| Crystal | Symmetry | Case | Functional | Computed band gap [eV] |
|---|---|---|---|---|
| cubic Ag5Ca | F-43m | - | vdW-DF-cx | 0.00 |
| cubic CuRh2Zr | Fm-3m | - | HISS+SOC | 0.00 |
| Cd8S6SeTe | R3m | +2% uniaxial strain along [0001] | r2SCAN50 | 2.69 |
| ZnHg3S2Te2 | R3m | on the lattice of CdHg3S2Te2 | r2SCAN+rVV10 | 0.00 |
| hexagonal Mg2Ba2As2O | P63/mmc | - | r2SCAN+D4 | 1.50 |
| Al7P4Sb3 | R3m | on the lattice of Ga7P4Sb3 | hybrid DFT (HSE06) | 0.81 |
| monoclinic MgSbTe2Br | C2/m | fixed MgSbSe2Br cell | hybrid DFT (HSE06) | 1.55 |
| cubic Cu4ZnLa | F-43m | - | vdW-DF3-opt1 | 0.00 |